Calculated properties

| compound | space group | case | theory | remark | result |
|---|---|---|---|---|---|
| tetragonal Fe<sub>2</sub>YbGe<sub>2</sub> | I4/mmm | zinc substituting for germanium, 1/10 substitution | rVV10 | doubtful: it includes the strain energy of another functional's geometry | substitutional energy 0.50 eV |
| tetragonal Ta<sub>2</sub>Ge | I4/mcm | neutral nitrogen at an interstitial site, supercell size: 24 atoms | r2SCAN | - | largest atomic shift in the host crystal 0.088 Å |